First-principles data

Calculations on the etch step (*N)2Si(OH)2 + H2O(g) → (*N)Si(OH)3 + *NH (H2O breaking the Si-N back bond, with a neighbouring group of the surface as the proton's relay; once the site has reacted with 1 H2O) on NH2/NH-terminated β-Si3N4(10-10) (4.5 NH2/nm², 4.5 NH/nm²) (lateral cell size: 1.32 nm²) with rev-vdW-DF2//r²SCAN+rVV10 (remark: r2SCAN+rVV10 missed its lab check on barriers) yield an activation energy Ea with respect to the adsorbed reactant state of 1.88 eV, an E(TS) − E(separated reactants) of 1.25 eV and a reverse activation energy of 1.44 eV. With rev-vdW-DF2//r²SCAN+rVV10, we obtain for the etch step (*O)3Si(NH2) + HF(g) + H2O(g) → (*O)3SiF + H2O(g) + NH3(g) (HF replacing NH2, with H2O as the proton's relay) on α-cristobalite SiO2(101) slab terminated by 4.9 single Si–OH groups per nm² of surface (lateral cell size: 1.63 nm²) (remark: r2SCAN+rVV10 missed its lab check on barriers; a higher saddle may lie on the way; a proton is already shared or passed in the adsorbed state; other bonds change too) an activation energy Ea with respect to the adsorbed reactant state of 0.72 eV. Calculations on the reaction Cl* + H* → HCl(g) (recombinative desorption) at facing atoms of two dimer rows (Ge-Cl and Ge-H) on otherwise H-covered Ge(001)-2×1 (2.56 nm² cell) with rev-vdW-DF2//r²SCAN+rVV10 (remark: r2SCAN+rVV10 missed its lab check on barriers; a spin crossing wasn't calculated; a state with two lone dangling bonds may have a lower, spin-polarized form; no saddle was found) yield a barrier height of 2.19 eV. Calculations on the reaction GeH3SiH3(g) + H* → GeH3* + SiH4(g) (exchange with a surface group; the molecule's Ge atom gives one of its own H atoms to the leaving group, and takes the surface's) at a surface Si atom on H-passivated Si(001)-2×1 (computational cell spanning 2.36 nm^2) with r²SCAN+rVV10 (remark: not checked against measurements) yield a reaction barrier with respect to the adsorbed initial state of 1.56 eV, a ΔE‡ relative to separated reactants of 1.20 eV, an E(TS) − E(adsorbed products) of 1.64 eV and an overall energy barrier including desorption (largest rise from any state to a subsequent one) of 1.56 eV.